amorphous Hf27.7Zr7.8Y3.5O30.5N30.5; r²SCAN+rVV10 (remark: a learned potential made the glass); mass density: 8.612 g/cc; Young's modulus of elasticity: 147 GPa; ⟨CN_cation⟩: 5.84; mean bond distance: 2.159 angstrom; formation energy: -2.67 eV per atom
amorphous Ta16.8Bi14.8Pb2O66.3; r²SCAN+rVV10 (remark: a learned potential made the glass); mass density: 8.232 g/cc; Young's modulus of elasticity: 64.2 GPa; ⟨CN_cation⟩: 5.68; mean bond distance: 2.160 angstrom; formation energy: -2.35 eV per atom
amorphous silicon-selenium (37 at.% Si and 63 at.% Se); r²SCAN+rVV10 (remark: a learned potential made the glass); mass density: 3.293 g/cc; Young's modulus of elasticity: 17.3 GPa; average atomic coordination: 2.74; mean bond distance: 2.297 angstrom; formation energy: -0.357 eV per atom
amorphous Si22.5Al8.1Li8.1O61.2; r²SCAN+rVV10 (remark: a learned potential made the glass); mass density: 2.384 g/cc; Young's modulus of elasticity: 76.4 GPa; ⟨CN_cation⟩: 4.00; mean bond distance: 1.741 angstrom; formation energy: -2.95 eV per atom
amorphous Ta15.5Bi8.4Nb7.1O69; r²SCAN+rVV10 (remark: a learned potential made the glass); mass density: 7.140 g/cc; Young's modulus of elasticity: 74.1 GPa; ⟨CN_cation⟩: 5.71; mean bond distance: 2.075 angstrom; formation energy: -2.65 eV per atom
amorphous Ni61Au22P17; DFT (r2SCAN) (remark: a learned potential made the glass); mass density: 11.15 g/cc; average atomic coordination: 11.5; mean bond distance: 2.559 angstrom; formation energy: -0.166 eV per atom
amorphous indium-germanium-antimony-selenium (20 at.% In, 20 at.% Ge, 15 at.% Sb and 45 at.% Se); r²SCAN+rVV10 (remark: a learned potential made the glass); mass density: 5.447 g/cc; Young's modulus of elasticity: 32.3 GPa; average atomic coordination: 3.35; mean bond distance: 2.665 angstrom; formation energy: -0.261 eV per atom
amorphous Ti23.9Bi11.3O64.8; r²SCAN+rVV10 (remark: a learned potential made the glass); mass density: 5.853 g/cc; Young's modulus of elasticity: 87.5 GPa; ⟨CN_cation⟩: 5.69; mean bond distance: 2.078 angstrom; formation energy: -2.76 eV per atom